Within r2SCAN, BiTa3O9 (P21/m) is found to have a computed least direct gap of 3.42 eV and a computed band gap with spin-orbit coupling of 3.22 eV.

Within r2SCAN, tetragonal HgAg₂SiS₄ (I-42m, tetragonal) is found to have a computed least direct gap of 0.98 eV and a computed band gap with spin-orbit coupling of 0.81 eV.

Within r²SCAN+rVV10, CrSeS (P-3m1) is found to have a computed least direct gap of 0.58 eV.

Within r²SCAN+rVV10, NpBr4 (C2/m) is found to have a computed least direct gap of 0.99 eV and a computed band gap with spin-orbit coupling of 0.84 eV.